Computed values

- zinc-blende gallium(III) arsenide, substitutional Sb on the Ga site, ground-state configuration in each charge state: hybrid DFT (HSE06) Fermi level above E_V at which the stable charge state changes between +2 and +1, for a hydrostatic volume change of -1.5% 0.770 eV, Fermi level above E_V at which the stable charge state changes between +2 and +1, for a hydrostatic volume change of +1.5% 0.742 eV, (+2/+1) charge transition level above the VBM at -2% biaxial strain in the (001) plane 0.687 eV, (+2/+1) charge transition level above the VBM at +2% biaxial strain in the (001) plane 0.589 eV, ε(+2/+1) − E_VBM under [110] uniaxial stress at -1% strain 0.696 eV, ε(+2/+1) − E_VBM under [110] uniaxial stress at +1% strain 0.709 eV
- zinc-blende CdTe (F-43m), W on Cd's site, in its lowest form at each charge: hybrid DFT (HSE06) (remark: not checked against measurements) Fermi level above E_V at which the stable charge state changes between +2 and +1, for a hydrostatic volume change of -1.5% 0.734 eV, Fermi level above E_V at which the stable charge state changes between +2 and +1, for a hydrostatic volume change of +1.5% 0.811 eV, charge transition level ε(+2/+1) relative to the VBM at -2% biaxial strain in the (001) plane, most favorable defect orientation 0.610 eV, charge transition level ε(+2/+1) relative to the VBM at +2% biaxial strain in the (001) plane, most favorable defect orientation 0.661 eV, ε(+2/+1) − E_VBM for the lowest-energy orientation under [110] uniaxial stress at -1% strain 0.709 eV, ε(+2/+1) − E_VBM for the lowest-energy orientation under [110] uniaxial stress at +1% strain 0.723 eV
- zircon-type ZrSiO4, H-Al pair (H_i–Al_Si), ground-state configuration in each charge state: hybrid DFT (HSE06) (remark: the supercell may bias an open shell's anisotropy; not checked against measurements) Fermi level above E_V at which the stable charge state changes between +1 and 0, for a hydrostatic volume change of -1.5% 0.258 eV, Fermi level above E_V at which the stable charge state changes between +1 and 0, for a hydrostatic volume change of +1.5% 0.279 eV, (+1/0) charge transition level above the VBM at -2% biaxial strain in the (001) plane 0.248 eV, (+1/0) charge transition level above the VBM at +2% biaxial strain in the (001) plane 0.280 eV, ε(+1/0) − E_VBM for the lowest-energy orientation under [100] uniaxial stress at -1% strain 0.234 eV, ε(+1/0) − E_VBM for the lowest-energy orientation under [100] uniaxial stress at +1% strain 0.244 eV
- corundum (aluminum oxide), Si-C pair (Si_Al–C_Al), ground-state configuration in each charge state: hybrid DFT (HSE06) (remark: the supercell may bias an open shell's anisotropy; not checked against measurements) Fermi level above E_V at which the stable charge state changes between +1 and 0, for a hydrostatic volume change of -1.5% 4.758 eV, Fermi level above E_V at which the stable charge state changes between +1 and 0, for a hydrostatic volume change of +1.5% 4.712 eV, (+1/0) charge transition level above the VBM at -2% biaxial strain in the (001) plane 4.878 eV, ε(+1/0) − E_VBM under [100] uniaxial stress at -1% strain 4.759 eV, ε(+1/0) − E_VBM under [100] uniaxial stress at +1% strain 4.674 eV